AcTeCl (Pnma) by r2SCAN+rVV10 shifted to the HSE06 gap => refractive index at long wavelengths 2.50, electronic permittivity 6.25, refractive index at 589 nm 2.67, birefringence at long wavelengths 0.088, birefringence at 589 nm 0.130, onset of direct absorption at 1 per μm 2.70 eV